Calculated properties

| Formula | Space group | System | Functional | Volume [Å³/atom] |
|---|---|---|---|---|
| NiAgIn4 | P4/mbm | superlattice with 2/2 periodicity | r2SCAN | 20.4 |
| Y2Pt4PbGe | P-6m2 | superlattice with 2/2 periodicity | r2SCAN | 19.9 |